Calculated properties

clean (110) surface of tungsten, surface W atom (bonded to H and 10 W; level with the adsorbate-free surface's top heavy atom; one of 2 alike) beside reacted NH2 (split into NH (on W) and H (on W)), coverage 0.88 per nm² by r2SCAN ΔSCF on r2SCAN+rVV10 geometries (remark: its lab check passed, but had no case like this; other products may be lower) -> W 4f7/2 core-electron binding energy (CEBE) from E$_{F}$ on a scale anchored to one measured line 31.23 eV, W 4f7/2 binding energy shift relative to the substrate peak -0.16 eV, initial-state term of ΔE$_{B}$(W 4f7/2) relative to the substrate line 0.01 eV, ΔBE_final(W 4f7/2) vs. substrate peak -0.17 eV
a-InGaZnO (In:Ga:Zn = 3:1:1), Zn atom (bonded to 4 O at 1.92 to 2.00 Å), defect-free, quenched sample 1 by r2SCAN with semicore states (remark: such values missed their lab check; a learned potential made the glass; the sign means little, as η is near 1) -> nuclear quadrupole coupling constant C_Q of ⁶⁷Zn -9.7 MHz
SiCl$_{4}$ on an unsupported h-BN monolayer, coverage 0.74 per nm², intact by RPA+rSE@PBEsol//r2SCAN+rVV10 (remark: not checked against measurements) -> binding energy to the surface (negative if bound) -0.34 eV
tungsten carbide in P$\bar{6}$m2, hexagonal, vacancy-mediated migration of Mn, on W's site, paired with a vacancy of W by r2SCAN meta-GGA (remark: not checked against measurements; activation energies built on it missed their lab check) -> barrier to migration parallel to the (001) plane 3.59 eV, upper bound on the 3D migration barrier 4.22 eV, highest saddle-point energy for solute jumps, relative to the most stable solute–vacancy pair 2.40 eV
unsupported 6-cation-layer ZrO$_{2}$ (010) slab cleaved from the monoclinic P21/c phase, with 2 × (O replaced by NH) on each face per 27 Å² cell by r2SCAN+rVV10 (remark: not checked against measurements) -> mean effective coordination number CN_eff for cation plane 1 from the top surface and its counterpart from the bottom surface 5.5, mean effective coordination number CN_eff for cation plane 2 from the top surface and its counterpart from the bottom surface 6.7, mean effective coordination number CN_eff for cation plane 3 from the top surface and its counterpart from the bottom surface 6.7
Si(100)-(2×1), with one H on each dimer atom, etch step (*Si)2(*SiH)SiF + HF(g) + H2O(g) → (*Si)(*SiH)SiF2 + *SiH + H2O(g) (HF breaking the Si-Si back bond, with H2O as the proton's relay; biaxially strained by +2%), 1.23 nm² cell by HSE06-D3(BJ)//r2SCAN+rVV10 with a ωB97M-V cluster correction (remark: r2SCAN+rVV10 missed its lab check on barriers; a higher saddle may lie on the way; the saddle covers only part of the step) -> energy barrier from the adsorbed reactants to the transition state 1.32 eV, transition-state energy relative to the separated reactants 0.47 eV, transition-state energy relative to the adsorbed products 1.79 eV
Y-doped rutile TiO$_{2}$ with 2 Y replacing Ti and 1 O vacancy per 8 formula units, lowest arrangement found, (110) film clamped to the lattice of MoO2, space group C2, the ideal rutile cell's axes a ≤ b by DFT (PBEsol) (remark: the same calculation in r2SCAN+rVV10 missed its lab check; the rutile cell is partly reconstructed; functionals give different space groups; for one orientation of the dopants; r2SCAN+rVV10 missed a lab check of how strain shifts anatase's soft mode; undoped rutile TiO2 comes out much too soft) -> a-axis soft-mode frequency 115 1/cm, ω$_{soft}$ (E ∥ b) 115 1/cm, frequency of the c-polarised soft phonon 272 1/cm, soft-mode fraction of the ionic dielectric constant along a 0.34, ratio of the soft-mode dielectric strength to the ionic permittivity along b 0.34, soft-mode share of the c-axis lattice permittivity 0.12
clean AlN(0001) with N adatoms, reaction 2 N (adatoms) → N2(g) (desorption of a group V dimer) at two adatoms in neighbouring hollows (bare N and bare N), not counting the cost of moving one adatom there from the 2×2 pattern, 1.00 nm² cell by r2SCAN+rVV10 (remark: not checked against measurements; the products lie above the transition state; the saddle covers only part of the step) -> E$_{a}$,overall incl. desorption (largest energy increase from any state to a later one) 3.43 eV